Compound & Space group & Functional & Result \\
\hline
Sc$_{7}$Sn$_{3}$N$_{2}$ & #139 & DFT-r2SCAN & Bader volume averaged over Sc sites 11.9 Å³; Bader volume averaged over Sn sites 39.8 Å³; Bader volume averaged over N sites 14.3 Å³ \\
C$_{26}$H$_{30}$N$_{12}$O$_{8}$ & #2 & r2SCAN+rVV10 & Bader volume averaged over C sites 8.0 Å³; Bader volume averaged over H sites 4.9 Å³; Bader volume averaged over O sites 17.0 Å³; Bader volume averaged over N sites 15.2 Å³ \\
NbNiPd & #59 & DFT-r2SCAN & Bader volume averaged over Nb sites 13.4 Å³; Bader volume averaged over Ni sites 12.9 Å³; Bader volume averaged over Pd sites 16.6 Å³ \\
CoPd$_{3}$In$_{2}$Se$_{6}$ & #164 & DFT-r2SCAN & Bader volume averaged over Co sites 10.8 Å³; Bader volume averaged over Pd sites 17.5 Å³; Bader volume averaged over In sites 21.3 Å³; Bader volume averaged over Se sites 23.4 Å³ \\
Ba$_{2}$Mg$_{4}$AgGe$_{3}$ & #115 & DFT-r2SCAN & Bader volume averaged over Ba sites 28.6 Å³; Bader volume averaged over Mg sites 7.8 Å³; Bader volume averaged over Ag sites 31.8 Å³; Bader volume averaged over Ge sites 43.6 Å³ \\
PrAuSn & P63mc & DFT-r2SCAN & Bader volume averaged over Pr sites 21.4 Å³; Bader volume averaged over Au sites 28.2 Å³; Bader volume averaged over Sn sites 26.8 Å³ \\
RbTl$_{2}$MoBr$_{6}$ & #14 & r2SCAN+U+rVV10 & Bader volume averaged over Rb sites 28.3 Å³; Bader volume averaged over Tl sites 32.3 Å³; Bader volume averaged over Mo sites 15.3 Å³; Bader volume averaged over Br sites 37.4 Å³ \\
Zr4CoAu & P4/mmm & DFT-r2SCAN & Bader volume averaged over Zr sites 18.6 Å³; Bader volume averaged over Co sites 19.8 Å³; Bader volume averaged over Au sites 25.2 Å³ \\
Tl$_{2}$TcF$_{6}$ & #164 & DFT-r2SCAN & Bader volume averaged over Tl sites 26.8 Å³; Bader volume averaged over Tc sites 10.3 Å³; Bader volume averaged over F sites 14.1 Å³ \\
Nb3BP & Cmcm & DFT-r2SCAN & Bader volume averaged over Nb sites 14.2 Å³; Bader volume averaged over B sites 12.0 Å³; Bader volume averaged over P sites 18.2 Å³ \\
Y6CoZn & I4/mmm & DFT-r2SCAN & Bader volume averaged over Y sites 26.7 Å³; Bader volume averaged over Co sites 30.5 Å³; Bader volume averaged over Zn sites 30.1 Å³ \\
Ni6PdCu5 & Immm & DFT-r2SCAN & Bader volume averaged over Ni sites 11.0 Å³; Bader volume averaged over Pd sites 14.6 Å³; Bader volume averaged over Cu sites 10.8 Å³ \\